DFT results

compound; system; method; remark; ΔBE_initial(Cu 2p3/2) vs. substrate peak [eV]
clean (111)-oriented Cu2O surface; "surface Cu atom (bonded to O; 1.1 Å below the adsorbate-free surface's top heavy atom; one of 2 alike) beside reacted NF3 (split into NO (with O from the slab, with no bond to the surface) and 3 × F (on Cu)), areal coverage of 0.81 per square nanometer"; r²SCAN ΔSCF on r²SCAN+rVV10 geometries; "its lab check passed, but had no case like this; another termination may be more stable; the surface is metastable, as it has a lower form; includes a rearrangement of the slab; other products may be lower; less sure for a transition metal in a compound"; -0.15